First-principles data

| formula | symmetry | method | net spin magnetization [T] | observed |
|---|---|---|---|---|
| ScMn₂Ni₉ | P4/mmm, no. 123 | r2SCAN with spin–orbit coupling | 0.96 | - |
| TiVPtZn | F4̄3m, no. 216 | r2SCAN with spin–orbit coupling | 0.60 | - |
| MoMnFe₄ | F4̄3m, no. 216 | r2SCAN with spin–orbit coupling | 1.85 | - |
| Zr₂Fe₅B₄ | Fmmm, no. 69 | r2SCAN with spin–orbit coupling | 0.40 | - |
| Pd₆PtAg | Fm3̄m, no. 225 | r2SCAN with spin–orbit coupling | 0.26 | - |
| FeRh₂Zn | Fm3̄m, no. 225 | r2SCAN with spin–orbit coupling | 0.97 | - |
| Cr4ZnGaC2 | P-6m2 | r2SCAN with spin–orbit coupling | 0.06 | - |
| MnNi9In2 | P4/mmm | r2SCAN with spin–orbit coupling | 0.60 | - |
| MnPtCuGa | F4̄3m, no. 216 | r2SCAN with spin–orbit coupling | 0.82 | - |
| MnPd7Sb2As2 | I4/mmm | r2SCAN with spin–orbit coupling | 0.22 | - |
| Mn₃Ni₂Si | Fd3̄m, no. 227 | r2SCAN with spin–orbit coupling | 0.64 | - |
| Heusler Co2NbAl | Fm-3m | r2SCAN with spin–orbit coupling | 0.45 | saturation moment per atom = 0.338 μB (L2_1) |
| V6GaSi | Pm-3 | r2SCAN with spin–orbit coupling | 0.26 | - |
| FeCoRuAl | F-43m | r2SCAN with spin–orbit coupling | 1.11 | - |
| Fe₃Sn₂Ge | P6/mmm, no. 191 | r2SCAN with spin–orbit coupling | 0.81 | - |
| VFeZn | P3m1, no. 156 | r2SCAN with spin–orbit coupling | 0.34 | - |